Calculated properties

Crystal & Space group & System & Theory & Remark & Surface energy γ [J/m2] \\
\hline
Cd1 O4 Sb2 & P4₂/mbc, no. 135 & (110) slab & r²SCAN & - & 0.29 \\
CaCuZnTa2N5 & Cc & (11-1) surface & r²SCAN & may be polar & 1.44 \\